compound & system & theory & Wiberg bond order from V to oxo & lowest Wiberg bond order from V to hydroxide & highest Wiberg bond order from V to hydroxide & Wiberg bond order from V to water \\
\hline
[VO(OH)$_3$(H$_2$O)]⁻ dissolved in water & distorted trigonal bipyramidal, doublet & ωB97M-V/SMD//B3LYP-D4 with no outer waters & 1.76 & 0.61 & 0.62 & 0.23 \\